{"compound": "cerium titanium sulfide Ce8TiS17", "space_group": "C2/m", "method": "r2SCAN meta-GGA", "nearest neighbours (Ti–S) [Å]": 2.37, "nearest neighbours (Ce–S) [Å]": 2.77}
{"compound": "potassium copper molybdenum chloride KCuMoCl6", "space_group": "C2/c", "method": "r2SCAN+U+rVV10", "nearest neighbours (Cu–Cl) [Å]": 2.32, "nearest neighbours (Mo–Cl) [Å]": 2.43, "nearest neighbours (K–Cl) [Å]": 3.06}
{"compound": "cesium lead vanadium oxide CsPbVO4", "space_group": "P21/m", "method": "r2SCAN meta-GGA", "nearest neighbours (V–O) [Å]": 1.68, "nearest neighbours (Pb–O) [Å]": 2.31, "nearest neighbours (Cs–O) [Å]": 3.15}
{"compound": "Sr6AuZn2", "space_group": "C2/m", "method": "r2SCAN meta-GGA", "nearest neighbours (Zn–Zn) [Å]": 2.37, "nearest neighbours (Sr–Au) [Å]": 3.20, "nearest neighbours (Sr–Zn) [Å]": 3.23}
{"compound": "ordered Cs0.5K0.5BH4", "space_group": "R-3m", "method": "r2SCAN meta-GGA", "nearest neighbours (B–H) [Å]": 1.22, "nearest neighbours (K–H) [Å]": 2.74, "nearest neighbours (Cs–H) [Å]": 3.09}
{"compound": "Rb2KOBr", "space_group": "P4/mmm", "method": "r2SCAN+rVV10", "nearest neighbours (K–O) [Å]": 2.57, "nearest neighbours (Rb–O) [Å]": 2.72, "nearest neighbours (Rb–Br) [Å]": 3.74}
{"compound": "manganese vanadium oxide Mn3VO8", "space_group": "Cmc21", "method": "r2SCAN+U", "nearest neighbours (V–O) [Å]": 1.87, "nearest neighbours (Mn–O) [Å]": 1.89}
{"compound": "lanthanum cobalt rhodium arsenide La2CoRh3As4", "space_group": "P-4m2", "method": "r2SCAN meta-GGA", "nearest neighbours (Rh–As) [Å]": 2.45, "nearest neighbours (Co–As) [Å]": 2.50, "nearest neighbours (La–As) [Å]": 3.25}